Calculated properties

| Compound | Space group | System | Theory | Computed smallest direct gap [eV] |
|---|---|---|---|---|
| α-quartz-type gallium arsenate | No. 152 | under biaxial strain of +0.8% in the (10-10) plane | HSE06@PBE | 5.180 |